Formula & Symmetry & System & Method & Surface energy [J/m2] \\
\hline
ScSbTe (100) surface & I4/mmm, #139 & 4.1 Å film & DFT-r2SCAN & 0.27 \\